DFT results

Within r2SCAN, cleavage fracture on a (0001) plane decorated with Pb_Ru substitutional defects in Ru in P63/mmc (3.95 Pb atoms/nm² (1 per 4 primitive surface cells), charge-neutral supercell, cleaved between atomic layers 2.13 Å apart) (remark: r2SCAN probably overstates the clean faces' magnetism) is found to have a maximum local magnetic moment at a rigid opening of 0.45 Å of 0.49 μ_B, a maximum local magnetic moment at a rigid opening of 0.52 Å of 0.54 μ_B, a maximum local magnetic moment at a rigid opening of 0.65 Å of 0.61 μ_B, a maximum local magnetic moment at a rigid opening of 0.9 Å of 0.69 μ_B, a maximum local magnetic moment at a rigid opening of 1.4 Å of 0.76 μ_B and a maximum local magnetic moment at a rigid opening of 2.2 Å of 0.75 μ_B.
Cleavage along the (11-22) plane of AlN in P63mc (wurtzite structure, corrugated cleavage surface, 0.31 Å interlock between the halves, Al and N terminations) was studied in r2SCAN (remark: this cut was chosen for its relaxed work, and a flat one may break fewer bonds), where its maximum local magnetic moment at a rigid opening of 1.9 Å equals 0.33 μ_B, its maximum local magnetic moment at a rigid opening of 2.6 Å equals 0.60 μ_B and its maximum local magnetic moment at a rigid opening of 3.6 Å equals 0.60 μ_B.
Within PBEsol on rescaled r²SCAN geometries, an isolated [110] nanowire with a diameter of 0.56 nm, made of OsSi in Pm-3m (wire stoichiometry Os4Si4, 8 atoms in the 1D unit cell) is found to have a largest local magnetic moment on any atom of 0.44 μ_B, a min. on-site moment μ_min (negative if antiparallel to μ_max) of 0.00 μ_B and a sum of local magnetic moments per 8-atom cell of 1.74 μ_B.
A substrate-free layer, 0.71 nm thick, parallel to the (111) plane of Ag in Fm-3m (3 atomic layers thick, top surface covered by an ordered oxygen overlayer at 6.9 atoms nm⁻²) was studied in RPBE on rescaled r²SCAN geometries, where its largest local magnetic moment on any atom equals 0.42 μ_B, its min. on-site moment μ_min (negative if antiparallel to μ_max) equals 0.00 μ_B and its sum of local magnetic moments per 7-atom cell equals 0.58 μ_B.
Within r2SCAN, cleavage on the (311) plane of RuAl in Pm-3m (cut between atomic planes 0.45 Å apart, with Ru outermost on one side and Al on the other) (remark: r2SCAN probably overstates the clean faces' magnetism) is found to have a maximum local magnetic moment at a rigid opening of 0.8 Å of 0.53 μ_B, a maximum local magnetic moment at a rigid opening of 1.05 Å of 0.69 μ_B, a maximum local magnetic moment at a rigid opening of 1.4 Å of 0.82 μ_B, a maximum local magnetic moment at a rigid opening of 1.9 Å of 0.90 μ_B, a maximum local magnetic moment at a rigid opening of 2.6 Å of 0.98 μ_B and a maximum local magnetic moment at a rigid opening of 3.6 Å of 1.01 μ_B.
Within r2SCAN, an isolated [10-10] nanowire with a diameter of 0.82 nm, made of NbSi2 in P6222 (wire stoichiometry Nb10Si20, 30 atoms in the 1D unit cell) (remark: magnetic here, unlike the bulk, perhaps spuriously; its moments gain little, and may vanish with more k-points) is found to have a largest local magnetic moment on any atom of 0.21 μ_B, a min. on-site moment μ_min (negative if antiparallel to μ_max) of 0.00 μ_B and a sum of local magnetic moments per 30-atom cell of 1.52 μ_B.
Decohesion at a (001) layer of vanadium atoms substituting for molybdenum in MoSi2 in I4/mmm (C11b structure, 2.44 V per nm² or 1 per 4 primitive cells of the plane, charge-neutral cell, cleaved between atomic planes 1.33 Å apart, Si-terminated on both sides) was studied in r2SCAN, where its maximum local magnetic moment at a rigid opening of 2.2 Å equals 0.76 μ_B and its largest local moment μ_max in the unrelaxed, widely separated halves equals 0.84 μ_B.
Within r2SCAN, a free-standing 1.78 nm thick (10-10) film of Ti in P63/mmc (14 atomic layers, both faces Ti-terminated and cut 0.85 Å above the next layer) (remark: magnetic here, unlike the bulk, perhaps spuriously; functionals differ widely on its moments; the density wasn't fully converged; its bands differ slightly from the self-consistent ones) is found to have a largest local magnetic moment on any atom of 1.04 μ_B, a min. on-site moment μ_min (negative if antiparallel to μ_max) of -0.19 μ_B and a sum of local magnetic moments per 14-atom cell of 2.30 μ_B.
Cleavage on the (100) plane of CdTe in F-43m (cut between atomic planes 1.64 Å apart, with Te outermost on one side and Cd on the other) was studied in r2SCAN, where its maximum local magnetic moment at a rigid opening of 1.9 Å equals 0.21 μ_B, its maximum local magnetic moment at a rigid opening of 2.6 Å equals 0.35 μ_B and its maximum local magnetic moment at a rigid opening of 3.6 Å equals 0.41 μ_B.
Cleavage along the (10-10) plane of Hf in P63/mmc (interlayer spacing 1.84 Å at the cleavage plane) was studied in r2SCAN (remark: r2SCAN probably overstates the clean faces' magnetism), where its maximum local magnetic moment at a rigid opening of 3.6 Å equals 0.22 μ_B and its largest local moment μ_max in the unrelaxed, widely separated halves equals 0.24 μ_B.
Cleavage along the (111) plane of InSb in F-43m (complementary In- and Sb-terminated surfaces, initial interplanar distance 2.84 Å at the cleavage plane) was studied in r2SCAN (remark: may depend on the slab's thickness), where its largest local moment μ_max in the unrelaxed, widely separated halves equals 0.22 μ_B.
Within RPBE on rescaled r²SCAN geometries, an isolated [100] nanowire with a diameter of 1.7 nm, made of TaP in I41md (wire stoichiometry Ta24P24, 48 atoms in the 1D unit cell) is found to have a largest local magnetic moment on any atom of 0.46 μ_B, a min. on-site moment μ_min (negative if antiparallel to μ_max) of -0.30 μ_B and a sum of local magnetic moments per 48-atom cell of 1.04 μ_B.
Within r2SCAN, a substrate-free layer, 0.43 nm thick, parallel to the (10-11) plane of TaSi2 in P6222 (11-layer slab, Si-terminated on both sides, outermost Si–Si interlayer spacing 0.67 Å before relaxation) (remark: magnetic here, unlike the bulk, perhaps spuriously; functionals differ widely on its moments) is found to have a largest local magnetic moment on any atom of 0.32 μ_B, a min. on-site moment μ_min (negative if antiparallel to μ_max) of 0.00 μ_B and a sum of local magnetic moments per 11-atom cell of 0.48 μ_B.
Within RPBE on rescaled r²SCAN geometries, a substrate-free layer, 1.9 nm thick, parallel to the (0001) plane of VSi2 in P6222 (number of atomic layers N = 9) is found to have a largest local magnetic moment on any atom of 1.19 μ_B, a min. on-site moment μ_min (negative if antiparallel to μ_max) of -0.01 μ_B and a sum of local magnetic moments per 27-atom cell of 3.03 μ_B.
An isolated [001] nanowire with a diameter of 0.44 nm, made of Al3Hf in I4/mmm (D022, Al6Hf2 per repeat unit, i.e. 8 atoms) was studied in r2SCAN (remark: partly reconstructed from the ideal cut; magnetic here, unlike the bulk, perhaps spuriously), where its largest local magnetic moment on any atom equals 0.14 μ_B, its min. on-site moment μ_min (negative if antiparallel to μ_max) equals 0.00 μ_B and its sum of local magnetic moments per 8-atom cell equals 0.40 μ_B.
Cleavage fracture on a (111) plane decorated with Hf_Rh substitutional defects in Rh in Fm-3m (4.0 Hf atoms/nm² (1 per 4 primitive surface cells), charge-neutral supercell, cleaved between atomic layers 2.19 Å apart) was studied in r2SCAN (remark: r2SCAN probably overstates the clean faces' magnetism), where its maximum local magnetic moment at a rigid opening of 2.2 Å equals 0.51 μ_B and its largest local moment μ_max in the unrelaxed, widely separated halves equals 0.50 μ_B.
Within r2SCAN, cleavage fracture on a (10-10) plane decorated with Pt_Ta substitutional defects in TaN in P-6m2 (WC-type lattice, Pt density 2.95 nm⁻² or 1 in 4 primitive plane cells, charge-neutral cell, cut between atomic layers 1.70 Å apart, exposing N on one side and Ta on the other) (remark: r2SCAN probably overstates the clean faces' magnetism) is found to have a maximum local magnetic moment at a rigid opening of 1.4 Å of 0.55 μ_B, a maximum local magnetic moment at a rigid opening of 2.2 Å of 0.66 μ_B and a largest local moment μ_max in the unrelaxed, widely separated halves of 0.66 μ_B.
A free-standing 1.69 nm thick (111) film of HfN in Fm-3m (13 atomic layers, both faces Hf-terminated) was studied in RPBE on rescaled r²SCAN geometries (remark: functionals differ widely on its moments; another spin state competes), where its largest local magnetic moment on any atom equals 0.30 μ_B, its min. on-site moment μ_min (negative if antiparallel to μ_max) equals -0.02 μ_B and its sum of local magnetic moments per 13-atom cell equals 0.58 μ_B.
A free-standing 1.51 nm diameter [001] nanowire of TiSi2 in Cmcm (45 atoms per repeat, as Ti15Si30) was studied in r2SCAN (remark: magnetic here, unlike the bulk, perhaps spuriously), where its largest local magnetic moment on any atom equals 0.38 μ_B, its min. on-site moment μ_min (negative if antiparallel to μ_max) equals -0.06 μ_B and its sum of local magnetic moments per 45-atom cell equals 0.81 μ_B.